BaRhCu2 in R3m, neutral Rh vacancy, 32-atom cell, from the pure elements
functional: PET-OMAD-S (machine-learned potential)
formation enthalpy: 0.72 eV

cubic Bi3 Y4 in I-43d, no. 220, neutral Y on the Bi site (Y_Bi), Y-rich case, periodic cell with 28 atoms
functional: MACE-MPA-0 (machine-learned potential)
formation enthalpy: 1.65 eV

rhombohedral B3 Be3 F4 Na1 O9 Sr3 in R3m, no. 160, neutral F self-interstitial (F_i), pure-element reservoirs, 46-atom supercell
functional: r2SCAN meta-GGA
formation enthalpy: -0.60 eV

trigonal As1 Ga5 In1 Sb5 in P3m1, no. 156, neutral missing Sb atom (v_Sb) (site 5 of 5), pure-element reservoirs, 36-atom supercell
functional: DFT-LDA
remark: doubtful: it includes the strain energy of another functional's geometry
formation enthalpy: 1.80 eV